{"compound": "ScSn₂TaO₆", "space_group": "Amm2", "method": "DFT-r2SCAN", "ΔEf [eV/atom]": -2.54}
{"compound": "Be2Sn2PAs3", "space_group": "C2", "method": "optB88-vdW", "remark": "doubtful: it includes the strain energy of another functional's geometry", "ΔEf [eV/atom]": -0.22}
{"compound": "Hf₂ZrSe₂Te₄", "space_group": "P3m1", "method": "r2SCAN+D3(BJ)", "ΔEf [eV/atom]": -1.18}
{"compound": "BaIn2", "space_group": "P63/mmc", "method": "TM", "ΔEf [eV/atom]": -0.50}
{"compound": "WP", "space_group": "P-6m2", "method": "DFT-HSE06", "remark": "doubtful: it includes the strain energy of another functional's geometry", "ΔEf [eV/atom]": -0.45}
{"compound": "LiThNSe", "space_group": "R-3m", "method": "optB88-vdW", "ΔEf [eV/atom]": -1.84}
{"compound": "Au4Ag3", "space_group": "I4/mmm", "method": "DFT (LDA)", "remark": "doubtful: it includes the strain energy of another functional's geometry", "ΔEf [eV/atom]": -0.01}
{"compound": "SrCa₅O₆", "space_group": "C2/m", "method": "DFT-r2SCAN", "ΔEf [eV/atom]": -3.16}
{"compound": "VNbWC₃", "space_group": "I4mm", "method": "vdW-DF-C09", "remark": "doubtful: it includes the strain energy of another functional's geometry", "ΔEf [eV/atom]": -0.36}
{"compound": "SrMgSi", "space_group": "Pnma", "method": "DFT (LDA)", "ΔEf [eV/atom]": -0.46}
{"compound": "SrIn₄AgPd₂", "space_group": "Immm", "method": "DFT-r2SCAN", "ΔEf [eV/atom]": -0.52}
{"compound": "InSbO₂", "space_group": "R-3m", "method": "MACE-MPA-0 (machine-learned potential)", "ΔEf [eV/atom]": -1.28}
{"compound": "CuSc₂ZrO", "space_group": "P4/mmm", "method": "DFT-r2SCAN", "ΔEf [eV/atom]": -1.31}
{"compound": "Hf2Mo2C3N", "space_group": "Pmmm", "method": "DFT (LDA)", "remark": "doubtful: it includes the strain energy of another functional's geometry", "ΔEf [eV/atom]": -0.68}
{"compound": "TaVCSi", "space_group": "P-3m1", "method": "PET-OMAD-S (machine-learned potential)", "ΔEf [eV/atom]": -0.59}
{"compound": "sodium hydroselenide", "space_group": "Ama2", "method": "PET-MAD-S 1.6 (machine-learned potential)", "ΔEf [eV/atom]": -0.68, "measured": "NaHSe (II, R-3m): formation enthalpy -116.3 kJ/mol"}
{"compound": "Li₂SiN₂", "space_group": "I4/mmm", "method": "DFT (LDA)", "ΔEf [eV/atom]": -0.57}
{"compound": "Cu3UO4", "space_group": "I4/mmm", "method": "DFT-r2SCAN", "ΔEf [eV/atom]": -1.54}
{"compound": "CsRbAuBi", "space_group": "Ama2", "method": "GAM", "remark": "doubtful: it includes the strain energy of another functional's geometry", "ΔEf [eV/atom]": -0.31}
{"compound": "FeB4", "space_group": "Pnnm", "method": "revTPSS", "remark": "doubtful: it includes the strain energy of another functional's geometry", "ΔEf [eV/atom]": -0.20}
{"compound": "Na₂RuI₆", "space_group": "R-3", "method": "r2SCAN+rVV10", "ΔEf [eV/atom]": -0.93}
{"compound": "silver indium disulfide", "space_group": "Pmn2₁", "method": "DFT-r2SCAN", "ΔEf [eV/atom]": -0.51}
{"compound": "Hg₄AsP₇", "space_group": "P1", "method": "DFT-r2SCAN", "ΔEf [eV/atom]": 0.00}
{"compound": "Al5N2P2As", "space_group": "R3m", "method": "vdW-DF3-opt1", "ΔEf [eV/atom]": -0.66}